We ran ωB97M-V//ωB97X-D3(BJ) on gaseous TaO (name: tantalum monoxide) and found that its Ta 5d character of the excess-electron orbital in the relaxed anion is 99 % and its RMS radius of the excess-electron orbital in the relaxed anion is 1.4 Å.

We ran ωB97M-V//ωB97X-D3(BJ) on gaseous Ta(NMe2) (name: (dimethylamido)tantalum) and found that its Ta 5d character of the excess-electron orbital in the relaxed anion is 98 % and its RMS radius of the excess-electron orbital in the relaxed anion is 1.5 Å.

We ran ωB97M-V//ωB97X-D3(BJ) on gaseous TaCl3(NMe2) (name: trichloro(dimethylamido)tantalum) (remark: a ground state's spin is unsure; spin-contaminated) and found that its Ta 5d character of the excess-electron orbital in the relaxed anion is 72 %, its Ta 6s character of the excess-electron orbital in the relaxed anion is 18 %, its Cl 3p character of the excess-electron orbital in the relaxed anion is 5 % and its RMS radius of the excess-electron orbital in the relaxed anion is 1.7 Å.

When gaseous TaCl3(OH) (name: trichloro(hydroxo)tantalum) is calculated with ωB97M-V//ωB97X-D3(BJ) (remark: spin-contaminated), the Ta 5d character of the excess-electron orbital in the relaxed anion is 71 %, the Ta 6s character of the excess-electron orbital in the relaxed anion is 26 % and the RMS radius of the excess-electron orbital in the relaxed anion is 1.6 Å.